According to r²SCAN+U, CaFe3Si4O12 in C2 has a volume of 11 A^3/atom. Experimentally, Ag2WO4 (phase not stated) has a formation enthalpy of -221.2 kcal/mol (298 K). According to HSE06, Ag2WO4 in No. 58 has a formation energy from the elements of -1.3 eV per atom. At the r2SCAN level, La3Sc5O12 in Ia-3d shows a highest principal lattice thermal conductivity (LTC) at 300 K from an r2SCAN phonon BTE calculation of 3.76 W m⁻¹ K⁻¹. According to HSE06, La2ZnTi3O10 in I-4m2 has a magnetization M of 0.0 μB per atom. According to r²SCAN, with independent particles, Li2Au6In in No. 136 has an extinction coefficient κ of the film at a wavelength of 365 nm of 2.24 and a refractive index n of the film at 365 nm of 1.56. At the HSE06 level, wurtz-stannite Ag2HgGeS4 shows a volume of 23 A^3/atom. At the r²SCAN+rVV10 level, MgCd2Se3 in No. 44 shows a crystallographic density Dx of 4.88 g cm⁻³, a decomposition energy ΔEd (compound minus competing phases) of 8 meV/atom and a cohesive energy per atom of 3.06 eV per atom. According to r2SCAN, Mn5CrO8 in No. 12 has a magnetization M of 0.1 μB per atom. According to r²SCAN+rVV10, with independent particles, Pd2SbTe in No. 187 has an extinction coefficient κ of the film at a wavelength of 193 nm of 1.86, a refractive index n of the film at 193 nm of 1.30 and a thickness needed to block 193 nm light to OD 3 of 59 nm. According to r²SCAN, on the structure from HSE06, of the electrons alone, at long wavelengths, BaCaTi2O6 in No. 38 has a r2SCAN refractive index of 2.169 and a birefringence Δn (r2SCAN) of 0.146. According to DD-RSH-CAM with spin-orbit coupling, wurtzite InP has a calculated DD-RSH-CAM minimum direct gap minus fundamental gap of 0.00 eV. At the HSE06, of the electrons alone, at long wavelengths level, Ag3SbO4 in P4122 shows a Δn of 0.006 and a refractive index of 2.212. At the Boltzmann equation in r²SCAN+U, with Mg's mass set to 58.7 level, MgNiP4O12 in No. 15 (temperature: 300, mass of: Mg, mass: 58.7) (remark: without scattering by spins) shows an orientation-averaged phonon thermal conductivity at 300 K from the Boltzmann transport equation using r²SCAN+U and a modified mass for one element of 2.51 W m⁻¹ K⁻¹, a phonon thermal conductivity κph in the best heat-conducting direction at 300 K with the mass of one atomic species altered (Boltzmann transport, r2SCAN with a Hubbard U correction) of 2.69 W m⁻¹ K⁻¹, a lowest directional κL at 300 K (r2SCAN+U, phonon BTE, one element's mass altered) of 2.29 W m⁻¹ K⁻¹, a ratio of κph in the most conductive direction to that in the least conductive at 300 K with one element assigned a different mass (BTE, r2SCAN with Hubbard U) of 1.17, a r2SCAN+U BTE mean phonon thermal conductivity κph at 300 K with no isotope disorder and the mass of one element substituted of 2.53 W m⁻¹ K⁻¹ and a κL along a at 300 K (r2SCAN+U BTE, one element's mass changed) of 2.29 W m⁻¹ K⁻¹. At the HSE06 level, ordered Mg0.75Cd0.25S in No. 31 (temperature: 300) shows a lattice thermal conductivity along the c axis at 300 K (BTE, HSE06) of 9.90 W m⁻¹ K⁻¹. At the r²SCAN+rVV10 level, ScInS3 in No. 36 shows a bulk modulus B of 40 GPa. According to r2SCAN, a (10-11) slab of NiAs-type VP in No. 194 has an E_surf of 2.0 J m-2. According to r²SCAN+D4, As2Te2Se in No. 166 has a magnetization M of 0.0 μB per atom. At the r²SCAN+rVV10 level, Al2Te2Se in Cc shows a calculated Eg of 2.5 eV. According to r²SCAN, with HSE06's ε∞, Gd3Y13O24 in P1 has an εs of 13. At the r2SCAN level, In3Sn in No. 12 shows a formation energy from the elements of 0.1 eV per atom. According to r²SCAN+rVV10, Sr2Bi2O2S3 in C2/m has a formation energy from the elements of -1.8 eV per atom. According to r2SCAN, Ba2InOsO6 in No. 225 has a volume of 14 A^3/atom. At the Boltzmann equation in r²SCAN level, LuYO2(O2) in No. 8 shows a relative coherence contribution to the lattice thermal conductivity at 300 K (BTE, r2SCAN) of 1.01 %, a κL anisotropy (max/min) at 300 K from the r²SCAN phonon BTE of 1.43, a lattice thermal conductivity along the least conductive direction at 300 K (BTE, r2SCAN) of 12.52 W m⁻¹ K⁻¹, a r2SCAN BTE mode-averaged phonon linewidth normalized by frequency at 300 K of 1.21 % and an avg. lattice thermal conductivity (LTC) at 300 K with the r2SCAN meta-GGA of 15.72 W m⁻¹ K⁻¹. According to AMSET without the carriers' screening of phonons (r²SCAN's bands fitted to HSE06's, with spin-orbit coupling), chalcopyrite CuGaTe2 in I-42d (temperature: 600, bands: hse06, carriers: holes, doping: 19) has an AMSET thermopower at 600 K for 10¹⁹ cm⁻³ hole doping of 350 μV K⁻¹, a maximum p-type power factor at 600 K from AMSET of 29.7 μW/(cm K²), a peak thermoelectric power factor (PF) for holes along the most favorable axis calculated with AMSET at 600 K of 30.3 μW/(cm K²), an AMSET peak σS² along the most favorable axis divided by σS² along the least favorable axis at equal p-type doping and 600 K of 1.1 and a maximum p-type thermoelectric figure of merit at 600 K (assumed κL) of 0.97.